Ba2Ac2O4IBr (No. 38) by r2SCAN -> mean separation ⟨d⟩ between bromine and its 22 closest neighbors 4.128 Å